DFT results

Calculations on an O atom (bonded to 1 In, 1 Ga and 2 Zn; 3.64 Å from the defect) at interstitial H (charge +1; as a hydroxyl; nearest metals Ga at 2.4 Å, In at 2.6 Å, In at 2.8 Å, Zn at 2.9 Å and Ga at 3.1 Å) in InGaZnO4 (amorphous, quench rate = 270 K/ps) with HSE06 on r2SCAN geometries (remark: such values missed their lab check; a learned potential made the glass) yield a nuclear quadrupole coupling constant C_Q of ¹⁷O of 4.27 MHz.